First-principles data

Formula	Symmetry	Case	Method	Result
rhombohedral MgHgTe₂ (magnesium mercury telluride)	R3m	-	r²SCAN	phonon thermal conductivity κph in the direction where it is highest, from the Boltzmann equation with r2SCAN at room temperature 2.04 W/mK; relative increase in r²SCAN κ_lat at room temperature on removing phonon-isotope scattering 0.96 %
Ba3RhZn2	Cmcm	-	r²SCAN	compression modulus 18 GPa
Zr2BBr2	R-3m	-	r²SCAN	ρph(300 K) along the best-conducting direction (r2SCAN) 22.06 micro-ohm cm
monoclinic Be₂Si₂AsP₃	C2	-	HSE06	κ_lat (a axis, 300 K, HSE06 BTE) 91.45 W/mK; κL along b at room temperature (BTE, HSE06) 88.00 W/mK; lattice part of the thermal conductivity parallel to c at room temperature (Boltzmann transport theory, HSE06 hybrid DFT) 93.41 W/mK; thermal-conductivity-weighted median phonon mean free path at room temperature from HSE06 BTE calculations 628.9 nm; Tr(κL)/3 of the isotope-pure crystal at room temperature from the phonon Boltzmann equation with HSE06 91.10 W/mK; fractional four-phonon scattering rate Γ4/Γ_tot of heat-carrying phonons at room temperature from the HSE06 Boltzmann transport equation (BTE) 5.0 %
langasite-type calcium gallogermanate	-	temperature: 300	Boltzmann equation in PET-MAD, on a structure that the potential relaxed and DFT didn't	off-diagonal fraction κOD/κL at room temperature (phonon Boltzmann transport, MLFF) 47.79 %; 4-phonon scattering normalised by total scattering for heat-transporting modes at room temperature (phonon Boltzmann equation, MLFF) 10.2 %; thermal-conductivity-weighted median phonon mean free path at room temperature from the BTE with a machine-learning interatomic potential 1.9 nm; lattice thermal conductivity κa at room temperature (Boltzmann transport, ML potential) 1.11 W/mK; κ_lat along the b axis at room temperature from the phonon Boltzmann equation with a machine-learned potential 1.11 W/mK; c-axis lattice thermal conductivity at room temperature from the Boltzmann transport equation with a machine-learned potential 1.75 W/mK
rhombohedral BiCdO₃ (bismuth cadmium oxide)	R3	-	r²SCAN	heat of formation -1.15 eV atom⁻¹
triclinic intermetallic Zr₃V₄Fe₂	P-1	-	r²SCAN	shear modulus G 47 GPa; Young's modulus 124 GPa
hexagonal LaCuSi (lanthanum copper silicide)	P6₃/mmc	(10-12) surface plane	r²SCAN	surface energy 1.09 J/m2